According to r²SCAN+rVV10, AsTe (Fm3̄m, No. 225) has a calculated density of 6.63 g cm⁻³, an energy relative to competing phases of 124 meV/atom, an E_coh of 2.65 eV atom⁻¹ and a density of states at the Fermi level of 0.48 per eV per atom.
According to r2SCAN meta-GGA, AcNiZn₂ (Cmcm, No. 63) has a calculated density of 8.66 g cm⁻³, an energy relative to competing phases of -13 meV/atom, an E_coh of 3.12 eV atom⁻¹ and a density of states at the Fermi level of 0.46 per eV per atom.
At the r2SCAN meta-GGA level, CCaLa (R3m, No. 160) shows a calculated density of 3.75 g cm⁻³, an energy relative to competing phases of 90 meV/atom, an E_coh of 4.65 eV atom⁻¹ and a density of states at the Fermi level of 0.40 per eV per atom.
According to r²SCAN+rVV10, Ga₂GeSe (I4̄2d, No. 122) has a calculated density of 5.15 g cm⁻³, an energy relative to competing phases of -2 meV/atom and an E_coh of 3.54 eV atom⁻¹.